Computed values

ZrPd2Zn (I4/mmm) | DFT-HSE06 | E_f: -0.81 eV/atom